First-principles data

crystal & case & functional & remark & result \\
\hline
amorphous SiO$_2$ surface with an OH density of 4.1 nm⁻² & reaction O-H* + Hf(NMe2)4 → O-Hf(NMe2)3* + HNMe2 (Hf(NMe2)4 = tetrakis(dimethylamido)hafnium) at a full inhibitor layer of 1,3-diisopropylimidazol-2-ylidene (bound by IiPr + H* → C9H17N2*; 0.7 per nm²), cell footprint 1.45 nm², gas pressure set to 10 Pa & transition-state theory on optB88-vdW//r²SCAN+rVV10 & not checked against measurements; from a constrained structure, not a true saddle; one patch of a glass that a learned potential made; the slab has a lower form; with estimated vibrations & log10 of the net rate per site in s⁻¹ at 150 °C, ignoring competing reactions 4.1; log10 of the net rate per site in s⁻¹ at 250 °C, ignoring competing reactions 4.1; log10 of the net rate per site in s⁻¹ at 350 °C, ignoring competing reactions 4.0 \\
bare W(110) surface & reaction RuCp2 → Ru(C5H5)* + C5H5* (RuCp2 = bis(cyclopentadienyl)ruthenium), cell footprint 1.13 nm², gas pressure set to 10 Pa & transition-state theory on optB88-vdW//r²SCAN+rVV10 & r2SCAN+rVV10 missed its lab check on sticking probabilities; a higher saddle may lie on the way; crowded by its periodic images; the adsorbed molecule has a nearly broken bond & log10 of the net rate per site in s⁻¹ at 150 °C, ignoring competing reactions 4.2; log10 of the net rate per site in s⁻¹ at 250 °C, ignoring competing reactions 4.2; log10 of the net rate per site in s⁻¹ at 350 °C, ignoring competing reactions 4.1; log10 of the net rate per site in s⁻¹ at 450 °C, ignoring competing reactions 4.1 \\
bare Ru(0001) surface & reaction [C2H5O]* + Ru(PhEt)(Et-chd) → [C2H5O]Ru(PhEt)* + Et-chd (Ru(PhEt)(Et-chd) = (1-ethyl-1,4-cyclohexadiene)(ethylbenzene)ruthenium) at a full inhibitor layer of ethanol (bound by EtOH → C2H5O* + ½ H2; 5.7 per nm²), less one molecule per cell,, cell footprint 1.57 nm², gas pressure set to 10 Pa & transition-state theory on r²SCAN+rVV10 & not checked against measurements; a spectator ligand has slipped on or left its metal; from a constrained structure, not a true saddle; the true top may be higher; with estimated vibrations & log10 of the net rate per site in s⁻¹ at 150 °C, ignoring competing reactions -27.7; log10 of the net rate per site in s⁻¹ at 250 °C, ignoring competing reactions -22.7; log10 of the net rate per site in s⁻¹ at 350 °C, ignoring competing reactions -19.3 \\
amorphous Si3N4 with 4.3 NH2 and 4.3 NH per nm² & reaction N-H* + HfCpCl3 → N-Hf(C5H5)Cl2* + HCl (HfCpCl3 = trichloro(cyclopentadienyl)hafnium), 1.16 nm² cell, gas at 10 Pa & transition-state theory on rev-vdW-DF2//r²SCAN+rVV10 & this method missed its lab check on sticking probabilities; its edge-sharing tetrahedra may be unusually reactive; one patch of a glass that a learned potential made; the adsorbed by-product has given its proton to another atom; the slab has a lower form & log10 of the net rate per site in s⁻¹ at 150 °C, ignoring competing reactions 2.1; log10 of the net rate per site in s⁻¹ at 250 °C, ignoring competing reactions 1.1; log10 of the net rate per site in s⁻¹ at 350 °C, ignoring competing reactions 0.3; log10 of the net rate per site in s⁻¹ at 450 °C, ignoring competing reactions -0.2 \\
amorphous HfO$_2$ surface with an OH density of 6.7 nm⁻² & reaction [C5H13O2Si]* + Hf(NEtMe)4 → NEtMe* + [C5H13O2Si]Hf(NEtMe)3* (Hf(NEtMe)4 = tetrakis(ethylmethylamido)hafnium) at a full inhibitor layer of trimethoxy(propyl)silane (bound by Si(nPr)(OMe)3 + H* → SiC5H13O2* + CH4O; 2.5 per nm²), cell footprint 1.19 nm², gas pressure set to 10 Pa & transition-state theory on optB88-vdW//r²SCAN+rVV10 & not checked against measurements; from a constrained structure, not a true saddle; one patch of a glass that a learned potential made; the final products' energy is unknown; with estimated vibrations & log10 of the net rate per site in s⁻¹ at 150 °C, ignoring competing reactions -26.9; log10 of the net rate per site in s⁻¹ at 250 °C, ignoring competing reactions -23.1; log10 of the net rate per site in s⁻¹ at 350 °C, ignoring competing reactions -20.6 \\
clean (100) surface of TiN & reaction MoCl5 → MoCl4* + Cl* at a full inhibitor layer of trichloro(propyl)silane (bound by Si(nPr)Cl3 → SiC3H7Cl2* + Cl*; 1.7 per nm²), less one molecule per cell,, cell footprint 1.78 nm², gas pressure set to 10 Pa & transition-state theory on optB88-vdW//r²SCAN+rVV10 & not checked against measurements; an unconfirmed saddle; its electronic state is in doubt; the product can fall back, so it assumes a further step that takes 1 s; with estimated vibrations & log10 of the net rate per site in s⁻¹ at 250 °C, ignoring competing reactions -0.4; log10 of the net rate per site in s⁻¹ at 400 °C, ignoring competing reactions -0.2; log10 of the net rate per site in s⁻¹ at 550 °C, ignoring competing reactions 0.0 \\
amorphous Al$_2$O$_3$ surface with an OH density of 7.2 nm⁻² & reaction O-H* + MoCl5 → O-MoCl4* + HCl at a full inhibitor layer of hexanethiol (bound by HexSH + OH* → C6H13S* + H2O; 4.5 per nm²), less one molecule per cell,, cell footprint 1.11 nm², gas pressure set to 10 Pa & transition-state theory on rev-vdW-DF2//r²SCAN+rVV10 & not checked against measurements; one patch of a glass that a learned potential made; the slab has a lower form; with estimated vibrations & log10 of the net rate per site in s⁻¹ at 250 °C, ignoring competing reactions -10.5; log10 of the net rate per site in s⁻¹ at 400 °C, ignoring competing reactions -8.7; log10 of the net rate per site in s⁻¹ at 550 °C, ignoring competing reactions -7.5 \\
bare Mo(110) & reaction MoCp2H2 → C10H11Mo* + H* (by C-H scission; MoCp2H2 = bis(cyclopentadienyl)dihydridomolybdenum), 1.12 nm² cell, gas at 10 Pa & transition-state theory on rev-vdW-DF2//r²SCAN+rVV10 & this method missed its lab check on sticking probabilities; assumes that the H is carried off; the adsorbed molecule has a nearly broken bond; with estimated vibrations & log10 of the net rate per site in s⁻¹ at 150 °C, ignoring competing reactions 4.2; log10 of the net rate per site in s⁻¹ at 250 °C, ignoring competing reactions 4.2; log10 of the net rate per site in s⁻¹ at 350 °C, ignoring competing reactions 4.1; log10 of the net rate per site in s⁻¹ at 450 °C, ignoring competing reactions 4.1 \\